SiBrI3 adsorbate on a Mo/Si-terminated (110) slab of tetragonal MoSi2 by RPBE//rev-vdW-DF2 (remark: the same calculation in rev-vdW-DF2 missed its lab check) → adsorbate binding energy (negative = attractive) -1.46 eV, reaction energy of formation from gaseous HBr, SiH4, HI and H2 -3.85 eV
MoO2Br2 on Si-terminated Mo3Si(110) with 7.4 Br atoms per nm² preadsorbed, 1.35 nm² surface supercell by r2SCAN+rVV10//rev-vdW-DF2 (remark: the same calculation in rev-vdW-DF2 missed its lab check on clean surfaces) → adsorbate binding energy (negative = attractive) -0.44 eV
GeCl4/m-ZrO2(-111) (clean surface), molecularly adsorbed at 0.75 per nm² by rev-vdW-DF2//r2SCAN+rVV10 (remark: not checked against measurements; at best metastable, as a reacted form is lower in r2SCAN+rVV10) → electronic adsorption energy ΔE_ads, exothermic negative -1.42 eV
cyclic CH2CH2CH2CH2CH2 adsorbed on the Rh(100) surface by rev-vdW-DF2 (remark: this method missed its lab check) → adsorbate binding energy (negative = attractive) -0.66 eV, reaction energy of formation from gaseous CH4 and gaseous H2 2.79 eV
Ti(NMe2)4 adsorbed on bare rutile TiO2(110), molecularly adsorbed at 0.87 per nm² by rev-vdW-DF2//r2SCAN+rVV10 (remark: not checked against measurements; partly dissociated, with a bond stretched by over 18%; depends on the slab's thickness; at best metastable, as a reacted form is lower in r2SCAN+rVV10) → electronic adsorption energy ΔE_ads, exothermic negative -1.09 eV
N2* on Al-terminated NiAl(100) by r2SCAN+rVV10//rev-vdW-DF2 (remark: the same calculation in rev-vdW-DF2 missed its lab check) → adsorbate binding energy (negative = attractive) -1.09 eV, reaction energy of formation from gaseous NH3 and gaseous H2 0.90 eV
Al(N(CH3)2)2Cl adsorbed on Al/Cu-terminated θ-CuAl2(101) by r2SCAN+rVV10//rev-vdW-DF2 (remark: the same calculation in rev-vdW-DF2 missed its lab check) → adsorbate binding energy (negative = attractive) -2.80 eV, formation energy referenced to solid Al and gas-phase CH4, NH3, HCl and H2 -0.16 eV
CH3 on Cl-precovered (5.7 nm⁻²) Ni-terminated δ-Ni2Si(100), b<a<c, 1.05 nm² surface supercell by RPBE//rev-vdW-DF2 (remark: the same calculation in rev-vdW-DF2 missed its lab check on clean surfaces) → adsorbate binding energy (negative = attractive) -1.54 eV, change in E_ads with respect to the pristine surface (positive = less strongly bound) 0.10 eV
Cl(ads) on tetragonal WSi2(112) with Si termination and 12.9 O(ads) per nm² already present, 1.24 nm² surface supercell by r2SCAN+rVV10//rev-vdW-DF2 (remark: the same calculation in rev-vdW-DF2 missed its lab check on clean surfaces; the surface itself rearranges; may include a further rebuilding of the surface) → adsorbate binding energy (negative = attractive) -3.83 eV, change in E_ads with respect to the pristine surface (positive = less strongly bound) 0.10 eV
(CH3)2NNH2 adsorbed on Ru(0001) precovered with 2.9 tmm per nm², 1.02 nm² cell, tmm: trimethylenemethane by r2SCAN+rVV10//rev-vdW-DF2 (remark: the same calculation in rev-vdW-DF2 missed its lab check on clean surfaces) → adsorbate binding energy (negative = attractive) -0.87 eV, change in E_ads with respect to the pristine surface (positive = less strongly bound) 1.19 eV
AlCl3 adsorbed on Al-terminated Al3Ti(110) precovered with 3.6 CH3CH(CH3)O per nm², 1.4 nm² cell by r2SCAN+rVV10//rev-vdW-DF2 (remark: the same calculation in rev-vdW-DF2 missed its lab check on clean surfaces; the layer rearranges into a higher form than its reference, and a lower one may exist; an adsorbed state may be short-lived) → adsorbate binding energy (negative = attractive) -2.15 eV, change in E_ads with respect to the pristine surface (positive = less strongly bound) 0.00 eV
C6H8 (1,3-cyclohexadiene) adsorbed on Ir(111) precovered by 2.9 CH2CHCH2 per nm², 1.03 nm² cell, chd: 1,3-cyclohexadiene by rev-vdW-DF2 (remark: this method missed its lab check on clean surfaces; the layer rearranges into a higher form than its reference, and a lower one may exist) → adsorbate binding energy (negative = attractive) -1.88 eV, change in E_ads with respect to the pristine surface (positive = less strongly bound) 0.65 eV
adsorbed SiH3Cl on a NiSi(111) surface terminated by nickel and silicon and already carrying 1.9 acetylacetonate ligands per square nanometer, 1.54 nm² cell, acac: acetylacetonate by rev-vdW-DF2 (remark: this method missed its lab check on clean surfaces) → adsorbate binding energy (negative = attractive) -0.46 eV
atomic I adsorbed on Si-terminated IrSi(011) (axes b < a < c) precovered with 5.1 F per nm², 1.57 nm² surface supercell by rev-vdW-DF2 (remark: this method missed its lab check on clean surfaces) → adsorbate binding energy (negative = attractive) -2.48 eV, change in E_ads with respect to the pristine surface (positive = less strongly bound) 0.08 eV
AlH2(N(CH3)2) adsorbed on Al/Ru-terminated RuAl(110) by rev-vdW-DF2 (remark: this method missed its lab check) → adsorbate binding energy (negative = attractive) -3.82 eV, formation energy (reference phases: Al(s), CH4(g), NH3(g), H2(g)) -1.45 eV
Zr(NMe2)4 adsorbed on bare Cu2O(111), molecularly adsorbed at 0.81 per nm² by ωB97M-V//r2SCAN+rVV10 (remark: not checked against measurements) → electronic adsorption energy ΔE_ads, exothermic negative -4.38 eV
F* on Al/Rh-terminated RhAl(110) with 5.9 Al(CH3)* per nm², 1.01 nm² surface supercell by RPBE//rev-vdW-DF2 (remark: the same calculation in rev-vdW-DF2 missed its lab check on clean surfaces; the surface itself rearranges) → adsorbate binding energy (negative = attractive) -4.65 eV, change in E_ads with respect to the pristine surface (positive = less strongly bound) -0.35 eV
N2H4 adsorbed on α-cristobalite SiO2(101) with 4.9 F per nm², coverage 0.61 per nm², intact by HSE06-D3//r2SCAN+rVV10 (remark: not checked against measurements) → electronic adsorption energy ΔE_ads, exothermic negative -0.48 eV
EtSH adsorbed on diamond(111), with one H on each top C atom, coverage 1.14 per nm², intact by rev-vdW-DF2//r2SCAN+rVV10 (remark: not checked against measurements) → electronic adsorption energy ΔE_ads, exothermic negative -0.27 eV
H2O2 on hydroxylated β-Ga2O3(010) with 5.8 nm⁻² terminal and 5.8 nm⁻² bridging OH, molecularly adsorbed at 0.73 per nm² by ωB97M-V//r2SCAN+rVV10 (remark: not checked against measurements) → electronic adsorption energy ΔE_ads, exothermic negative -1.11 eV
AlH3(N(CH3)3) adsorbed on Al/Ir-terminated IrAl(110) precovered with 6.8 Cl per nm², 1.02 nm² surface supercell by RPBE//rev-vdW-DF2 (remark: the same calculation in rev-vdW-DF2 missed its lab check on clean surfaces; it may split as it lands) → adsorbate binding energy (negative = attractive) -1.86 eV, change in E_ads with respect to the pristine surface (positive = less strongly bound) 0.89 eV
HCOOH/InP(110) adsorption system with a bare substrate, molecularly adsorbed at 0.68 per nm² by ωB97M-V//r2SCAN+rVV10 (remark: the same calculation in r2SCAN+rVV10 missed its lab check) → electronic adsorption energy ΔE_ads, exothermic negative -0.94 eV
CoCp2 adsorbed on hydroxylated bixbyite In2O3(111), with 3.4 bridging OH per nm², molecularly adsorbed at 0.56 per nm² by rev-vdW-DF2//r2SCAN+rVV10 (remark: not checked against measurements; the gap nearly closes, so it's sensitive to the cell and method) → electronic adsorption energy ΔE_ads, exothermic negative -1.17 eV
SiHCl3 on Si-terminated NbSi2(10-12) with 7.8 preadsorbed CH3 per nm², 1.53 nm² surface supercell by r2SCAN+rVV10//rev-vdW-DF2 (remark: the same calculation in rev-vdW-DF2 missed its lab check on clean surfaces; the surface itself rearranges; may include a further rebuilding of the surface) → adsorbate binding energy (negative = attractive) -0.33 eV
AlCl3(ads) on Ni(111) by rev-vdW-DF2 (remark: this method missed its lab check; some starts fell apart, so it may be short-lived) → adsorbate binding energy (negative = attractive) -1.83 eV, formation energy relative to Al(s), HCl(g) and H2(g) -4.83 eV
MoCp(CO)2(NO) adsorbed on Mo(321) precovered with 10.8 O per nm², 1.67 nm² cell by r2SCAN+rVV10//rev-vdW-DF2 (remark: the same calculation in rev-vdW-DF2 missed its lab check on clean surfaces) → adsorbate binding energy (negative = attractive) -3.64 eV
TaCl5 adsorbed on Si(111), with one Cl on each top Si atom, coverage 0.87 per nm², intact by HSE06-D3//r2SCAN+rVV10 (remark: not checked against measurements) → electronic adsorption energy ΔE_ads, exothermic negative -0.47 eV
atomic N adsorbed on hydroxylated α-Al2O3(0001), with 5.1 terminal OH and 5.1 bridging OH per nm², adsorbate density 0.73 nm^-2 by rev-vdW-DF2//r2SCAN+rVV10 (remark: not checked against measurements; at best metastable, as a reacted form is lower in r2SCAN+rVV10) → electronic adsorption energy ΔE_ads, exothermic negative -0.14 eV, adsorption energy with respect to 1/2 N2(g) 5.02 eV
AlHI2* on Al-terminated Ni2Al3(10-11) by RPBE//rev-vdW-DF2 (remark: the same calculation in rev-vdW-DF2 missed its lab check) → adsorbate binding energy (negative = attractive) -1.87 eV, formation energy relative to Al(s), HI(g) and H2(g) -3.32 eV
RuCp2 adsorbed on GaN(0001), with three F for every four top Ga atoms, coverage 0.95 per nm², intact by r2SCAN+rVV10 (remark: not checked against measurements; the slab has an unscreened polarization field; a bond of the surface opens) → electronic adsorption energy ΔE_ads, exothermic negative -1.59 eV
SiMe3Cl adsorbed on AlN(0001), with three F for every four top Al atoms, molecularly adsorbed at 1.00 per nm² by HSE06-D3//r2SCAN+rVV10 (remark: not checked against measurements; the slab has an unscreened polarization field; at best metastable, as a reacted form is lower in r2SCAN+rVV10; a bond of the surface opens) → electronic adsorption energy ΔE_ads, exothermic negative -2.05 eV
trimethylgallium (TMG) on pristine ZrN(100), molecularly adsorbed at 0.73 per nm² by rev-vdW-DF2 (remark: the same calculation in r2SCAN+rVV10 missed its lab check) → electronic adsorption energy ΔE_ads, exothermic negative -1.59 eV